[AM05] Ti₃MoCuNi in I4/mmm (remark: doubtful: it includes the strain energy of another functional's geometry): energy of mixing from Ti3MoCu2 and Ti3MoNi2 in the P4/mmm structure = 3.126 meV/atom